| crystal | space group | theory | volume [Å³ per atom] |
|---|---|---|---|
| CsPt₂Se₃ | R3̄m, No. 166 | DFT-LDA | 27 |